Computed values

compound, symmetry, system, measured, theory, remark, result
MgInBr2Cl, "P4/mmm, No. 123", -, -, WC, -, volume 26.9 Å³ per atom
AlPSSe3, "P1, No. 1", -, -, PBEsol, -, transverse speed of sound in a polycrystal 1.967 km/s; elastic Debye temperature 223.2 K
rock-salt InSe, -, +3% axial strain along [001] at fixed cross-section, -, rev-vdW-DF2, -, lowest optical phonon at the zone centre (negative if imaginary) 55.38 cm⁻¹
SrBrCl, "F-43m, No. 216", -, -, RPA@r²SCAN, -, energy of mixing from SrCl2 and SrBr2 in the Fm-3m structure 14.16 meV/atom
LaNb2Al4, "I4/mmm, No. 139", -, -, optB88-vdW, -, volume 19.6 Å³ per atom
MgSc2Zr, "P4/mmm, No. 123", -, -, vdW-DF3-opt2, without LO-TO splitting, top optical phonon 240 cm⁻¹
SrAg5Ga, "I-4m2, No. 119", -, -, SevenNet-l3i5 (machine-learned potential), -, volume 20.6 Å³ per atom
ScPt2Cu, I4/mmm, -, -, PBEsol, -, bulk modulus 189 GPa
Fe3Ni5, "P2/m, No. 10", -, -, EAM (force field), -, bulk modulus 149 GPa
PdAgZn2, "Fm-3m, No. 225", -, -, HSE06, -, bulk modulus 118 GPa
RbAsCl4, C2, -, -, PBEsol, -, lattice constant a 10.07 Å; lattice constant b 5.348 Å; lattice constant c 7.776 Å; density 2.622 g/cm³; mean distance to the nearest neighbour 2.487 Å; mean distance from Cl to its nearest neighbour 2.339 Å
InGa3P3Sb, "R3m, No. 160", (0001) plane strained biaxially by -0.5%, -, GFN1-xTB (tight binding), -, "energy relative to the unstrained cell 0.519 meV/atom; mean in-plane stress, positive in tension -0.688 GPa"
Nb5Pd, Cmmm, -1% biaxial strain in the (010) plane, -, PET-OMat-S (machine-learned potential), -, volume 17.6 Å³ per atom
CuAl2-type FeGe2, -, (110) plane strained biaxially by +2.4%, -, HSE06, doubtful, volume 15.6 Å³ per atom
Al2BP2As, "P3m1, No. 156", (10-10) plane strained biaxially by -1.5%, -, r²SCAN, -, "energy relative to the unstrained cell 5.886 meV/atom; mean in-plane stress, positive in tension -3.454 GPa"
ordered AlAs0.25Sb0.75, "P-4m2, No. 115", +2% [100] uniaxial strain, -, PET-MAD-S 1.6 (machine-learned potential), -, mean lattice thermal conductivity at 300 K 33.75 W/(m K); lattice thermal conductivity across the c axis at 300 K 36.66 W/(m K); lattice thermal conductivity along the c axis at 300 K 27.92 W/(m K); mean lattice thermal conductivity at 300 K with a single isotope of each element 34.62 W/(m K)
TaNb2C2, "R-3m, No. 166", -, -, LDA, -, density of states within about 0.2 eV of the Fermi level 0.383 states/eV per atom
AgPtAs, F-43m, -, -, HSE06, -, density of states within about 0.2 eV of the Fermi level 0.392 states/eV per atom; mean Fermi velocity 8.808 10⁵ m/s
Ca8Cd3Ag, "P422, No. 89", -, -, PBEsol, -, energy of formation -0.23 eV per atom
Ti3ZnAl2, "Cmmm, No. 65", -, -, LDA, -, calculated band gap 0.00 eV
CsMg4P3, P4/mmm, -, -, PBEsol, -, mean electron mass 0.35 electron masses
SrPd2In, "R-3m, No. 166", -, -, r²SCAN+SOC, -, energy of formation -0.69 eV per atom
WSiO4, "I4_1md, No. 109", -, -, HSE12s, -, calculated smallest direct gap 2.167 eV
Ga3Al2N4P, "R3m, No. 160", (10-10) plane strained biaxially by -0.5%, -, r²SCAN, -, lowest optical phonon at the zone centre (negative if imaginary) 71.21 cm⁻¹
HfSiGe2O8, Cmmm, -, -, PET-MAD-S 1.6 (machine-learned potential), -, lowest optical phonon at the zone centre (negative if imaginary) 97.20 cm⁻¹
InCdSb, P63mc, -, -, HSE06, doubtful, density of states within about 0.2 eV of the Fermi level 0.384 states/eV per atom
MgPd2Ga, P4/mmm, -, -, SevenNet-l3i5 (machine-learned potential), -, bulk modulus 130 GPa
antiferroelectric KCN, -, -, "KCN (Fm-3m): static permittivity 6.15 (298 K, at 2 MHz)", r²SCAN, -, static permittivity 4.4
SnPbSeTe, "Pmm2, No. 25", -, -, r²SCAN, -, calculated smallest direct gap 0.450 eV
ordered Co4Si0.5Ge0.5, "P4/m, No. 83", -, -, HSE06, -, energy of formation -0.26 eV per atom
Mg3Y2Zr, "P4/mmm, No. 123", -, -, r²SCAN, -, "density of states within about 0.2 eV of the Fermi level 0.939 states/eV per atom; Drude plasma energy (mean over directions) 2.059 eV; Drude plasma energy (in the basal plane) 2.160 eV; Drude plasma energy (along c) 1.839 eV; resistivity times mean free path, ρλ (mean over directions) 31.05 10⁻¹⁶ Ω m²; resistivity times mean free path, ρλ (in the basal plane) 27.38 10⁻¹⁶ Ω m²"
Rb4MgP2, "R-3m, No. 166", -, -, BEEF-vdW, -, volume 42.9 Å³ per atom